Computed values

Calculations on adsorbed H on the Cl-saturated Ge(111) surface, one Cl per surface Ge atom (0.80 adsorbates per nm²) with r2SCAN+rVV10 (remark: distant slab atoms move, so it may depend on the cell's size; at best metastable, as a reacted form is lower in r2SCAN+rVV10) yield a minimum H-Ge distance between adsorbate H and surface Ge of 1.54 Å.